Calculated properties

Formula & System & Theory & Remark & E$_z$ in the film (+z along the out-of-plane polarization) [MV/cm] \\
\hline
ferroelectric orthorhombic (Pca2_1) Hf$_{0.5}$Zr$_{0.5}$O$_2$(001) sandwiched between RuAl(110) electrodes under short-circuit conditions & 8 cation planes thick, ordered alloy, CsCl-type RuAl strained to fit the film, abrupt single-domain model, polarization counted from cubic fluorite, with 1/2 O removed and 1/2 F added for each outermost cation at its top interface, polarized toward the top interface & LDA on r²SCAN+rVV10 geometries & not checked against measurements & 3.0 \\
TaC(001)/Pca2_1-Hf$_{0.5}$Zr$_{0.5}$O$_2$(001)/TaC(001) capacitor under short-circuit boundary conditions & t$_{FE}$ = 8 cation layers, ordered cations, B1-TaC strained to the FE lattice, abrupt monodomain model, P vs. cubic fluorite & r²SCAN+rVV10 & not checked against measurements; the electrode is strained by up to 5.3% & -8.5 \\
MFM capacitor at V = 0 (film: Pca21 Hf$_{0.5}$Zr$_{0.5}$O$_2$ (001), both electrodes: Mo (110)) & thickness 8 cation layers, ordered alloy, bcc-Mo strained to the film's in-plane lattice, single domain, abrupt interfaces, cubic fluorite as the polarization reference, top interface enriched by 1/2 O per outermost cation, polarization pointing down & RPBE on r²SCAN+rVV10 geometries & not checked against measurements & 0.8 \\
ferroelectric Pca2_1 Hf$_{0.5}$Zr$_{0.5}$O$_2$(001) film sandwiched between Ti-terminated TiN(111) electrodes under short-circuit conditions & abrupt-interface monodomain model, ordered alloy 8 cation planes thick, TiN (rock salt) epitaxially strained to the film, P vs. cubic fluorite, added F coverage of 1/2 per outermost cation at the upper interface, P toward the upper interface & TASK on r²SCAN+rVV10 geometries & not checked against measurements; sensitive to spin & -0.9 \\